First-principles data

At the r²SCAN+rVV10 level, rutile-type TiO₂ with 2 substitutional Al on the Ti sublattice and 1 vacancy on the O sublattice per 8-formula-unit cell (lowest-energy configuration in the search, zero-stress geometry, symmetry Cm, a ≤ b along the parent rutile axes) (remark: not checked against measurements; a lower form of the rutile cell exists) shows a unit cell parameter a of 4.534 Å, a b lattice parameter of 4.534 Å, a lattice parameter c of 2.954 Å, a cell volume per formula unit of 30.35 Å3 and a maximum absolute deviation of the lattice angles α, β, γ from 90° of 1.7 deg.

At the r²SCAN+rVV10 with PBEsol's Born charges and ε∞ level, rutile-type TiO₂ with 4 substitutional F on the O sublattice and 1 vacancy on the Ti sublattice per 8-formula-unit cell (lowest arrangement found, stress-free, space group C2/m, the ideal rutile cell's axes a ≤ b, single domain at 0 K and fixed strain) (remark: this method missed its lab check; undoped rutile TiO2 comes out much too soft) shows a dielectric constant along b between fields of ±1 MV/cm of 79.7, a b-axis polarisation at 1 MV/cm relative to zero field of 6.97 μC cm⁻² and an ESD at 1 MV/cm along b of 3.37 J/cm³.